With r2SCAN with half a core hole, we obtain for an O atom (neighbours Ga at 1.83 Å (which has 5 O), In at 2.11 Å (5 O), In at 2.20 Å (6 O)) in amorphous InGaZnO4 cooled from the melt at 3 K/ps (defect-free, quenched sample 1, 1 eV broadening, energy scale calibrated to ZnO's measured peak) (remark: not checked against measurements; a learned potential made the glass) a maximum cross-section σ_max of the 1st of 2 O K-edge absorption peaks of 0.90 Mb and a cross section at the 2nd of 2 maxima in the O K-edge NEXAFS of 1.36 Mb. With RPBE//rev-vdW-DF2, we obtain for the reaction Al(CH3)2* + MoO2I2* → Al(CH3)2I* + MoO2I* on Mo(321) (remark: the barrier may be too low, as DFT didn't follow the whole path; only an estimate, as no saddle converged; the top lies below the separated reactants or products) an activation barrier from reactants adsorbed at infinite separation of 0.40 eV. Calculations on gaseous BI⁺ (doublet, cation of: boron monoiodide) with ωB97X-D3(BJ) yield a B Hirshfeld charge of 0.46 e, an I Hirshfeld charge of 0.54 e, a Hirshfeld spin population ρ_spin(B) of 0.89 and a Hirshfeld spin population ρ_spin(I) of 0.11. With r2SCAN+rVV10, we obtain for tetragonal (P42/nmc) Hf0.5Zr0.5O2 with Be on 6.25% of the cation sites and compensating vacancies on 3.12% of the O sites (stress-free, one quasi-random Hf15Zr15Be2O62 cell) (remark: this method missed its lab check) a total energy relative to the ferroelectric orthorhombic phase (Pca21) of -11.6 meV per formula unit. Calculations on an H interstitial near the Al2O3/GaN(0001) interface (3.5 Å into the GaN from interface 2, the N face, (000-1), of GaN against Al2O3, bonded to 1 N at charge +1, bonded to 3 Ga at charge -1) with r2SCAN (remark: one site in one model; shallow levels aren't counted; its depth differs with its charge) yield a charge state stable throughout the band gap of GaN of 1 e. With r2SCAN-D4//ωB97X-D3(BJ), we obtain for the gas-phase ion-pair formation e⁻ + AlMe2(dmae) → AlMe2⁻ + dmae⁺ (rearranged) + e⁻ (dmae: 2-dimethylaminoethoxo) (remark: not checked against measurements) a thermodynamic threshold energy at 0 K of 9.93 eV. Calculations on the reaction Ru(C2H5)Cp(CO)2(g) + CH3OH(g) → Ru(s) + 7/2 C2H4(g) + 3 CO(g) with ωB97M-V with measured sublimation enthalpies (remark: this method missed its lab check) yield a heat of reaction at 298 K (ΔH) of 2.42 eV. Calculations on the complexation reaction [Bi(NH3)4(H2O)4]³⁺ + NH3 = [Bi(NH3)5(H2O)2]³⁺ + 2 H2O in water with ωB97M-V/C-PCM//B3LYP-D4 with no outer waters (remark: the same calculation in ωB97M-V/SMD missed its lab check) yield a binding constant expressed as log10 K at 25 °C of 1.0.